Computed values

Q: What does HISS give for Zr on Hf's site next to a vacancy of O in monoclinic HfO2 [P21/c] (on the O site with 4 Hf neighbours at a mean 2.20 Å, net spin 1 μB at charge +1 and 0 μB at charge 0, in a metastable form at charge +1) (remark: such values missed their lab check)?
A: The reorganisation energy λ for q = +1, starting at the q = 0 equilibrium geometry is 1.04 eV, the Huang–Rhys factor S for relaxation in charge state +1 from the geometry of charge state 0 is 30, the effective phonon energy at charge +1, +1/0 configuration coordinate is 28 meV, the reorganisation energy λ for q = 0, starting at the q = +1 equilibrium geometry is 1.03 eV, the Huang–Rhys factor S for relaxation in charge state 0 from the geometry of charge state +1 is 29 and the effective phonon energy at charge 0, +1/0 configuration coordinate is 29 meV.